formula; symmetry; case; functional; volume [Å³ per atom]
CN₄Si₂; Aea2; (001) in-plane biaxial strain of +0.5%; PBEsol; 13
Ge₄MoSi₄Ti₂W; C222; -; HSE06; 14
AsCuY; P6̄m2; -; LDA; 18
KHg2InSe4; I222; -; WC; 30